DFT results

an extra Rh atom in amorphous SiO2, charge +2, Fermi level at mid-gap, mean over cells' lowest sites; HSE06 on r2SCAN geometries (remark: not checked against measurements; a learned potential made the glass); E_sol (ref. free Rh atom) 0.61 eV
Lu-Ni-Sn compound LuNiSn (Pnma), DFT-r2SCAN optimised structure, b0 < a0 < c0; r2SCAN + spin-orbit coupling; mean Fermi velocity vF 5.17 ×10⁵ m/s
CoAl (Pm-3m), free-standing 3.99 nm thick (110) film, 20 atomic layers, 300 K, current along [1-10]; RPBE on rescaled PBEsol geometries (remark: not checked against measurements); ballistic conductance per unit width for a Fermi level shift of -0.2 eV 18.7 G₀/nm; ballistic conductance per unit width for a Fermi level shift of -0.1 eV 18.1 G₀/nm; ballistic conductance per unit width for a Fermi level shift of +0.1 eV 23.1 G₀/nm; ballistic conductance per unit width for a Fermi level shift of +0.2 eV 29.9 G₀/nm
amorphous SiO2 with 4.1 OH/nm², cell's unreacted O-H bonds (3, held in place) around the step O-SiHCl2* + H2O → O-SiHCl(OH)* + HCl (earlier: SiHCl3 binds at O-H and loses Cl as HCl), cell area 1.5 nm²; PBEsol Born charges (remark: not checked against measurements; one small patch, and a learned potential made the glass; the product may have lower forms; rough, from few k-points); total IR int. of their str. modes (after step, out-of-plane E-field) 107 km/mol
graphene-supported Fe_3 cluster, lowest-energy structure found, unreacted with the surface; DFT-PBEsol (remark: the same calculation in r2SCAN+rVV10 missed its lab check); average adatom–adatom binding energy per atom of the cluster, isolated-adatom reference (positive = attractive) 1.25 eV; detachment energy of one atom to an isolated adatom 2.53 eV; ΔE per atom relative to bulk metal 2.96 eV; cluster binding energy per atom with respect to atoms in vacuum (> 0 if bound) 2.69 eV
clean TiN(100), reaction [C6H5S]* + Ru(tmm)(CO)3 → [C6H5S]Ru(tmm)(CO)2* + CO (Ru(tmm)(CO)3 = tricarbonyl(trimethylenemethane)ruthenium) at a full inhibitor layer of benzenethiol (bound by PhSH → C6H5S* + ½ H2; 2.8 per nm²), surface cell area 1.78 nm², p = 10 Pa; transition-state theory on optB88-vdW//r2SCAN+rVV10 (remark: not checked against measurements; a higher saddle may lie on the way; a spectator ligand has slipped on or left its metal; an unconfirmed saddle; with estimated vibrations); log10(k_−1/s⁻¹) for the reverse step at 250 °C 3.9; base-10 logarithm of the reactive sticking coefficient, 250 °C -14.2
the gas-phase ion-pair formation e⁻ + TiCpH3 → TiCpH2⁺ (rearranged) + H⁻ + e⁻; CCSD(T)//ωB97X-D3(BJ) (remark: not checked against measurements; some of this molecule's thresholds have a large triples correction); thermochemical reaction threshold ΔE(0 K) 8.27 eV
one Au atom on free-standing monolayer h-BN with a 21.8° tilt boundary of pentagons and heptagons, with N-N bonds, where it lands from above, in a periodic sheet of 96 atoms; r2SCAN+rVV10 (remark: the cell has a second, opposite boundary); E_HOMO − E_vac (atom side) -5.27 eV; LUMO energy relative to the vacuum level on the atom's side -3.84 eV
the aqueous cleavage of the Ge-Ge bond of GeH2(GeH3)-GeH3 (a cluster model of germanium) by water (helped by F⁻), 3 further explicit waters, etchant at 1 mol/L, direct path with no adduct; LC-ωPBE-D3(BJ)/SMD//B3LYP-D4 (remark: this method missed its lab check; ωB97M-V's barriers for Ge and SiGe are far above those from measured etch rates); free energy of activation ΔG_act (25 °C, max. rise from reactants or any prior minimum) 162.2 kJ mol⁻¹; lg(k/s⁻¹) per bond from Eyring theory at 25 °C and c(etchant) = 1 mol/L -15.6
the aqueous equilibrium [Mg(H2O)6]²⁺ + F⁻ ⇌ [MgF(H2O)5]⁺ + H2O; ωB97M-V/SMD//B3LYP-D4 with 12 explicit outer waters (remark: this method missed its lab check; the method's mean absolute error on like measurements is 1.8 log units); log10 K_assoc at T = 25 °C 3.6; standard Gibbs free energy of reaction at 25 °C -20.5 kJ mol⁻¹
a-Si3N4 with 4.3 NH2/nm² and 4.3 NH/nm², reaction N-H* + AsH3 → N-AsH2* + H2, 1.16 nm² supercell; r2SCAN+rVV10 (remark: its edge-sharing tetrahedra may be unusually reactive; one patch of a glass that a learned potential made; the slab has a lower form); length of the new As-N bond in the product 1.86 angstrom
amorphous Al2O3 with 7.2×10¹⁴ F atoms/cm², ligand transfer F* + SiHCl(CH3)2 → Cl* + SiHF(CH3)2, which hands Cl to a top Al atom (originally bonded to 2 O and 2 F), 1.11 nm² surface cell; ωB97M-V//r2SCAN+rVV10 (remark: r2SCAN+rVV10 missed its lab check on barriers; one patch of a glass that a learned potential made; the barrier may be largely the molecule's release from another site; the surface is metastable, as it has a lower form); activation energy from the adsorbed state 0.99 eV; transition-state energy relative to the separated reactants 0.07 eV; reverse barrier height referenced to the adsorbed products 0.67 eV
gas-phase reaction GaH2(SiH3) → GaH + SiH4; ωB97M-V//PBE0-D3(BJ) (remark: not checked against measurements); enthalpy of activation, ΔH‡, at T = 298 K for one step 153.3 kJ mol⁻¹; Gibbs free energy of activation at 298 K and 1 bar (one step) 158 kJ mol⁻¹; Gibbs free energy of activation at 500 K and 1 bar (one step) 162 kJ mol⁻¹; Gibbs free energy of activation at 700 K and 1 bar (one step) 166 kJ mol⁻¹
the reaction SiH2N(C(CH3)(NCH3))(CH3)* → Me-amd* + SiH2* on Ir(111), Me-amd: N,N'-dimethylacetamidinate; rev-vdW-DF2 (remark: not checked against measurements); reaction energy E_rxn, non-interacting separate adsorbates -0.18 eV
clean Ge(001)-2×1, reaction GeCl2(g) → GeCl2* (addition to dangling bonds; the Ge atom bridges the two sites) at the two atoms of one dimer (bare Ge and bare Ge), 2.56 nm² cell; HSE06-D3(BJ)//r2SCAN+rVV10 (remark: not checked against measurements; one of the step's bonds has already formed); pre-reaction adsorption energy, negative when bound -1.07 eV
splitting of an adsorbed CO species into atomic C and atomic O, both adsorbed on Mo(321); r2SCAN+rVV10//rev-vdW-DF2 (remark: the same calculation in rev-vdW-DF2 missed its lab check); activation barrier relative to the adsorbed reactant 0.56 eV; transition-state energy relative to the gas-phase reactant -1.86 eV
bond scission in SiClN(C(CH3)(NCH(CH3)2))(CH(CH3)2)* giving iPr-amd* + SiCl* on NiSi(111) with mixed Ni/Si termination, iPr-amd: N,N'-diisopropylacetamidinate; r2SCAN+rVV10//rev-vdW-DF2 (remark: not checked against measurements; the surface itself rearranges); reaction energy E_rxn, non-interacting separate adsorbates -0.90 eV
reaction Ru(chd)(CO)3(g) + 3 [Al(N(CH3)2)3]2(g) → RuAl6(s) + chd(g) + 9 HN(CH3)2(g) + 9 CH3NCH2(g) + 3 CO(g), chd: 1,3-cyclohexadiene; rev-vdW-DF2 (remark: this method missed its lab check, putting depositions too far uphill); ΔE_rxn (electronic) 21.41 eV; reaction free energy at 200 °C with each gas at 1 bar 5.75 eV; reaction free energy at 300 °C with each gas at 1 bar 2.76 eV; reaction free energy at 400 °C with each gas at 1 bar -0.21 eV
gaseous Co(NH2NH)(acac), acac: acetylacetonate; ωB97M-V//ωB97X-D3(BJ) (remark: a ground state's spin is unsure); energy of the doublet relative to the quartet 3.3 kJ/mol
Rh (Fm-3m), He trapped at a vacancy, vacancies in equilibrium, under 1 bar of He, if no compound forms; DFT-r2SCAN (remark: not checked against measurements); log₁₀ solubility of He (He/host atomic ratio) at 100 °C -51.7; log₁₀ solubility of He (He/host atomic ratio) at 400 °C -31.3; log₁₀ solubility of He (He/host atomic ratio) at 800 °C -21.9
SmAlO3 crystallized in a perovskite lattice, orthorhombic Pnma, zero stress; r2SCAN+rVV10 (remark: not checked against measurements); effective number of neighbours coordinating aluminum 6; maximum Al displacement from the ideal position 0.00 angstrom; maximum O displacement from the ideal position 0.35 angstrom
reaction Si(CH3)3(N(C(CH3)(NCH3))(CH3))* → Me-amd* + Si(CH3)3* on Ru(0001), Me-amd: N,N'-dimethylacetamidinate; optB88-vdW//rev-vdW-DF2 (remark: not checked against measurements); reaction energy E_rxn, non-interacting separate adsorbates -0.72 eV
the gas-phase dissociation CrOBr3⁺ → CrBr3 + O⁺; ωB97M-V//ωB97X-D3(BJ) (remark: not checked against measurements; unsure, as CCSD(T) disagrees; the double hybrid and the other functionals disagree; a ground state's spin is unsure); dissociation energy at 0 K 7.52 eV
P63mc 4H-SiC with 2.08% Bi occupancy of the Si sublattice (1.0×10²¹ cm⁻³), periodic supercell, dopant charge state q = 0, k site next to 4 C, undoped r2SCAN cell parameters, site point group 3m, SOC not included; LAK on r2SCAN geometries (remark: not checked against measurements; another form is close in energy, and other methods may prefer it); projection of the CBM state onto Bi 5.8 %; CB edge exchange splitting (minority spin minus majority spin) 0.036 eV
an isolated pair of neutral N and Nb atoms, lowest electronic state found, spin-unrestricted; scalar-relativistic CCSD(T) (remark: unlike r2SCAN's); net number of unpaired spins at a separation of 0.9 Å 2; net number of unpaired spins at a separation of 1 Å 2
amorphous In-Ga oxide (In:Ga = 3:1), Ga atom (bonded to 4 O at 1.81 to 1.88 Å), defect-free, quenched sample 3; LAK on r2SCAN geometries (remark: such values missed their lab check; a learned potential made the glass); ⁷¹Ga C_Q 20.1 MHz
the gas-phase dissociation Ta(NtBu)(NMe2)3⁻ → Ta(NMe2)3 + NtBu⁻; ωB97M-V//ωB97X-D3(BJ) (remark: not checked against measurements; the ion is at best metastable); dissociation energy at 0 K 5.54 eV
gaseous SiBr, name: bromosilylidyne radical; PBE0-D3(BJ)//ωB97X-D3(BJ); adiabatic ionisation energy 7.39 eV
Ru-Ti compound RuTi (Pm-3m), W_Ti center, chemical potentials bounded by the elemental phases or spontaneous vacancy formation, competing compounds not considered; RPBE on r2SCAN geometries (remark: not checked against measurements); defect formation energy of dissolved W, Ru-rich chemical potentials, bulk W reference 0.23 eV; defect formation energy of dissolved W, Ti-rich chemical potentials, bulk W reference 1.71 eV
Co(CO)4 adsorbed on Co(0001); RPBE//rev-vdW-DF2 (remark: the same calculation in rev-vdW-DF2 missed its lab check; a ligand is bound by another atom than usual); adsorption energy E_ads (negative = bound) -1.08 eV; formation energy (reference phases: Co(s), CH4(g), H2O(g), H2(g)) 7.60 eV
an isolated pair of neutral Tc and Tl atoms, lowest electronic state found, head-on collision, by centre-of-mass energy; scalar-relativistic PBE0 (remark: not checked against measurements; lacks spin-orbit coupling, which matters here); distance of closest approach r0 at E = 1 eV 2.106 angstrom; distance of closest approach r0 at E = 3 eV 1.993 angstrom; distance of closest approach r0 at E = 10 eV 1.792 angstrom; distance of closest approach r0 at E = 30 eV 1.545 angstrom; distance of closest approach r0 at E = 100 eV 1.246 angstrom
cobalt disilicide (CoSi2) (Fm-3m), randomly distributed substitutional Si on Co sites, 2.9 defects per 100 lattice sites, i.e. 9% of the Co sublattice; DFT-PBEsol; closest Co···Co contact 3.74 angstrom; minimum Co–Si nearest-neighbor distance 2.21 angstrom; closest Si···Si contact 2.41 angstrom